Compound, Symmetry, System, Method, Remark, Result, experiment
(010)-oriented MnPd4Zn surface, P21/m, film thickness 8.3 Å, LDA, not the ground state, vacuum work function 4.75 eV, -
SnO2, P42/nmc, "(100) surface, 14.4 Å film", PBE, -, ionization potential 6.64 eV, SnO2 (P42/mnm): ionisation energy 8.6 eV